HSE06 gives Y5TaMo2O16 in P2/c a computed band gap of 2.88 eV.

perturbation theory (r2SCAN) predicts that GaGeO2N in C2/m (temperature: 300, bands: hse06, carriers: electrons, doping: 19) has an electronic permittivity, as AMSET was given it of 4.5.

r2SCAN+rVV10 gives Ag2AuTaTe4 in P-42m (temperature: 300) a lattice thermal conductivity in its best direction at 300 K by the Boltzmann equation in r2SCAN of 2.67 W/(m K), a mean lattice thermal conductivity with one isotope of each element at 300 K by the Boltzmann equation in r2SCAN of 2.22 W/(m K), a share of the heat-carrying phonons' scattering that is by four-phonon collisions at 300 K by the Boltzmann equation in r2SCAN of 27.9 %, a free path beyond which half of the heat is carried at 300 K by the Boltzmann equation in r2SCAN of 93.3 nm, a lattice thermal conductivity along a at 300 K by the Boltzmann equation in r2SCAN of 1.99 W/(m K) and a lattice thermal conductivity along b at 300 K by the Boltzmann equation in r2SCAN of 1.99 W/(m K).

r2SCAN gives the (001) surface plane of Cs2TiSnW2O8(AsO4)2 in P1 a surface energy of 0.27 J/m².

r2SCAN+rVV10 gives Tl3TaS2 in P-6m2 a volume of 23.6 Å³ per atom.

HSE06 gives ZnGa2SnP4 in P-42m a computed least direct gap of 1.63 eV and a computed band gap with spin-orbit coupling of 1.50 eV.

r2SCAN gives Pb3LaTiNb3O14 in P1 a density of 7.13 g/cm³, an energy above competing phases of 56 meV/atom and a cohesive energy of 6.11 eV/atom.

r2SCAN predicts that FeNi7 in Fm-3m has a volume of 10.7 Å³ per atom.